Simulation summary

* Zr<sub>3</sub>CSe<sub>3</sub> in P2<sub>1</sub>/m: r2SCAN field gradient Vzz (C) -0.27 ×10²¹ V/m², field gradient's asymmetry (C) 0.35
* NbFePt<sub>14</sub> in P4/mmm: r2SCAN field gradient Vzz (Nb) -1.94 ×10²¹ V/m², field gradient's asymmetry (Nb) 0.00, quadrupole coupling size (Nb) 15.0 MHz, highest NQR line (Nb) 2.50 MHz, field gradient Vzz (Fe) -2.65 ×10²¹ V/m², field gradient's asymmetry (Fe) 0.00